| formula | symmetry | system | functional | remark | result | lab value |
|---|---|---|---|---|---|---|
| monoclinic ordered In$_{0.2}$Al$_{0.5}$Ga$_{0.3}$Sb | Pm, no. 6 | - | PBE+D3(BJ) | doubtful: the gap is so narrow that the bands may be inverted | orientationally averaged effective hole mass (harmonic average) 0.104 m0 | - |
| cubic Ba$_2$TiSnO$_6$ | Fm$\bar{3}$m, no. 225 | neutral missing barium atom (VBa), 30-atom supercell | r2SCAN+D3(BJ) | doubtful | total spin magnetic moment of the cell 2 μ_B | - |
| orthorhombic Ru$_2$Pt(001) surface | Immm, no. 71 | film 8.2 angstroms in thickness | GGA-PBE | doubtful: it includes the strain energy of another functional's geometry | specific surface energy 3.19 J m⁻² | - |
| Ga3AsSb2 | P3m1 | (11-20) surface, 6.4 Å film | r2SCAN+D4 | - | calculated energy gap 0.40 eV | - |
| wurtzite MgTe | - | neutral missing tellurium atom (VTe), biaxially strained by -0.5% in the (0001) plane, cell of 36 atoms | GGA-PBE | - | average outward breathing displacement of the defect's nearest neighbours -0.374 Å; maximum host-atom displacement 0.482 Å | - |
| theta-Al$_2$O$_3$(100) surface | - | film 5.8 angstroms in thickness | HSE | - | EA 2.39 eV | Al2O3 (phase not stated): electron affinity 1.92 eV |
| trigonal ordered W$_{0.5}$Mo$_{0.5}$S$_{1.5}$Te$_{0.5}$ | P3m1, no. 156 | chlorine replacing sulfur (ClS) (site 2 of 3), site fraction 1/12 | rev-vdW-DF2 | - | ΔE$_{sub}$ 1.03 eV | - |
| orthorhombic HfNbZr$_2$Ti$_2$N$_6$ | Amm2, no. 38 | - | PET-MAD-S 1.6 (machine-learned potential) | - | bulk elastic modulus 224 GPa | - |
| CoPdGe2 | Pmn21 | (100) surface, 6.8 Å film | GGA-PBEsol | - | DOS near E$_F$ (about ±0.2 eV) 0.579 states/eV per atom | - |
| monoclinic Y$_4$TaSbNb$_2$O$_{16}$ | C2, no. 5 | - | HSE06@PBE | - | calculated energy gap 5.18 eV | - |
| orthorhombic ordered Zr$_{0.5}$Ti$_{0.5}$Si$_2$(110) surface | F222, no. 22 | film 6.4 angstroms in thickness | GGA-PBE | - | specific surface energy 1.96 J m⁻² | - |
| TaGe2 | P6222 | (0001) surface, 11.2 Å film | PET-OMAD-S (machine-learned potential) | - | specific surface energy 1.71 J m⁻² | - |
| rhombohedral ordered Mg$_{0.2}$Zn$_{0.8}$S$_{0.2}$Se$_{0.8}$(11$\bar{2}$0) surface | R3m, no. 160 | film 4.0 angstroms in thickness | GGA-PBE | - | ⟨d$_{NN}$⟩ 2.375 Å; distance between the top and bottom atomic planes of the slab 2.787 Å; shortest interatomic contact 2.259 Å | - |
| rhombohedral ScZnAlO$_4$(11$\bar{2}$0) surface | R3m, no. 160 | film 8.0 angstroms in thickness | GGA-PBEsol | - | calculated energy gap 3.07 eV | - |
| matlockite-type BaFI(100) surface | - | film 9.2 angstroms in thickness | HSE06@PBE | - | EA 1.26 eV | - |
| monoclinic ordered HgS$_{0.5}$Se$_{0.5}$(010) surface | Cm, no. 8 | film 8.5 angstroms in thickness | PET-OMat-S (machine-learned potential) | - | specific surface energy 0.10 J m⁻² | - |
| monoclinic Sc$_5$GaN$_6$(100) surface | C2/m, no. 12 | film 6.8 angstroms in thickness | GGA-PBE | - | ⟨d$_{NN}$⟩ 2.175 Å; distance between the top and bottom atomic planes of the slab 4.383 Å; shortest interatomic contact 2.159 Å | - |
| rhombohedral ordered GaAl$_{0.25}$In$_{0.75}$O$_3$ | R3, no. 146 | - | GGA-PBE | doubtful | orientationally averaged effective hole mass (harmonic average) 2.368 m0 | - |
| Cd2Zn4Se3Te3 | P3m1 | neutral Zn vacancy (site 1 of 4), 36-atom cell, from the pure elements | GGA-PBEsol | - | ΔE$_f$ 2.17 eV | - |
| PbAs2Se2Te2 | R-3m | sheet, 2 layers | rVV10 | - | ⟨d$_{NN}$⟩ 2.913 Å; thickness t measured between outermost atomic centres 23.89 Å; mean layer spacing 13.46 Å | - |
| orthorhombic Ge$_2$N$_2$O(010) surface | Cmc2$_1$, no. 36 | film 5.8 angstroms in thickness | HSE06@PBE | - | calculated energy gap 2.69 eV | - |
| trigonal In$_2$GaAs$_2$Sb | P3m1, no. 156 | zinc replacing gallium (ZnGa), site fraction 1/4 | GGA-PBEsol | - | unit-cell edge length a 4.262 Å; cell parameter along the c axis 10.71 Å; average nearest-neighbor distance at the 4-coordinate dopant site 2.506 Å; ΔV/V (per-atom volumes) -1.080 % | - |
| tetragonal CaAgNiP$_2$(100) surface | I$\bar{4}$m2, no. 119 | film 8.1 angstroms in thickness | GGA-PBE | - | work function 3.21 eV | - |
| monoclinic ordered Zr$_{0.5}$Ti$_{0.5}$O$_2$(010) surface | Pc, no. 7 | film 4.9 angstroms in thickness | SevenNet-0 (machine-learned potential) | - | specific surface energy 0.63 J m⁻² | - |
| rock-salt SrO | Fm-3m | (001) surface, 7.7 Å film | GGA-PBEsol | - | ionization potential 3.65 eV | - |
| orthorhombic ordered In$_{0.6}$Ga$_{0.4}$As | Imm2, no. 44 | - | SevenNet-l3i5 (machine-learned potential) | - | formation energy -0.27 eV atom⁻¹ | - |
| Sb$_2$STe$_2$ | - | neutral missing antimony atom (VSb) (6-fold site) in a sheet, 35-atom supercell | GGA-PBEsol | doubtful: the moment doesn't fit the electron count, so bands are partly filled on this k-mesh | total spin magnetic moment of the cell 0.560 μ_B; largest on-site spin moment 0.068 μ_B | - |
| orthorhombic HfTaNbC$_3$ | Imm2, no. 44 | - | r2SCAN+D3(BJ)+SOC | - | DOS near E$_F$ (about ±0.4 eV) 0.276 states/eV per atom | - |
| orthorhombic HfSnO$_4$ | Cmmm, no. 65 | neutral missing oxygen atom (VO) (next to 1 Hf and 2 Sn), vs. pure elements, 24 atoms/cell | TPSS | doubtful: it includes the strain energy of another functional's geometry | ΔE$_f$ 4.35 eV | - |
| PdNb$_2$S$_6$ | - | neutral missing sulfur atom (VS) (site 2 of 3) in a sheet, vs. pure elements, 27 atoms/cell | GGA-PBEsol | - | ΔE$_f$ 2.04 eV | - |
| trigonal B$_6$PN$_5$ | P31m, no. 157 | - | GGA-PBE | - | volume per atom 6.9 Å3/atom | - |
| orthorhombic TlInBi$_2$(100) surface | Pmma, no. 51 | film 9.7 angstroms in thickness | r²SCAN | doubtful: it includes the strain energy of another functional's geometry | specific surface energy 0.23 J m⁻² | - |